Simulation summary

* fragmentation pathway [WCl3Br]⁺ → WCl3 + [Br]⁺ (gas phase): ωB97M-V//ωB97X-D3(BJ) (remark: not checked against measurements) energy of dissociation at 0 K 6.63 eV
* the gas-phase dissociation HfCpBr3⁻ → HfCpBr2 + Br⁻: ωB97M-V//ωB97X-D3(BJ) (remark: not checked against measurements) energy of dissociation at 0 K 2.02 eV
* breakup of the free negative ion SiFBrI2⁻ into SiFBrI and I⁻ fragments: ωB97M-V//ωB97X-D3(BJ) (remark: not checked against measurements) energy of dissociation at 0 K 1.62 eV
* the gas-phase dissociation RhCp(chd)⁺ → RhCp + chd⁺, chd: 1,3-cyclohexadiene: ωB97M-V//ωB97X-D3(BJ) (remark: not checked against measurements) energy of dissociation at 0 K 4.41 eV
* the gas-phase dissociation B(NMe3)⁺ → B + NMe3⁺: ωB97M-V//ωB97X-D3(BJ) (remark: not checked against measurements) energy of dissociation at 0 K 3.58 eV
* gas-phase dissociation TiF4(AsH3)⁺ (in loosely held pieces) → TiF3(AsH3) + F⁺: ωB97M-V//ωB97X-D3(BJ) (remark: not checked against measurements) energy of dissociation at 0 K 13.33 eV
* gas-phase dissociation MoCp2Me2⁺ → MoCpMe2⁺ + Cp: ωB97M-V//ωB97X-D3(BJ) (remark: not checked against measurements; a ground state's spin is unsure) energy of dissociation at 0 K 4.03 eV
* the gas-phase dissociation Rh(CO)(PF3)⁻ → Rh(PF3)⁻ + CO: ωB97M-V//ωB97X-D3(BJ) (remark: not checked against measurements) energy of dissociation at 0 K 2.21 eV
* the gas-phase dissociation IF5⁻ → IF4⁻ + F: ωB97M-V//ωB97X-D3(BJ) (remark: not checked against measurements; unsure, as CCSD(T) disagrees) energy of dissociation at 0 K 1.51 eV
* formation of the NSi2H6⁻ fragment ion from gas-phase BCl2(NSi2H6)⁻ by neutral loss of BCl2: ωB97M-V//ωB97X-D3(BJ) (remark: not checked against measurements; the ion is at best metastable) energy of dissociation at 0 K 2.86 eV
* formation of the SiH3⁻ fragment ion from gas-phase Sn(SiH3)4⁻ by neutral loss of Sn(SiH3)3: ωB97M-V//ωB97X-D3(BJ) (remark: not checked against measurements) energy of dissociation at 0 K 1.83 eV
* gas-phase fragmentation of the WOBr4⁻ anion to WOBr3⁻ and atomic bromine: ωB97M-V//ωB97X-D3(BJ) (remark: not checked against measurements; unsure, as CCSD(T) disagrees) energy of dissociation at 0 K 3.20 eV